a Nb2O3(110) slab (C2/c, #15) (8.8 Å thick) was studied in DFT-r2SCAN, where its computed bandgap equals 0.00 eV.

Mg4Pt2PdAu (R-3m, #166) was studied in DFT-PBEsol (remark: without LO-TO splitting), where its highest phonon wavenumber at q = 0 (without LO–TO splitting) equals 302 cm^-1.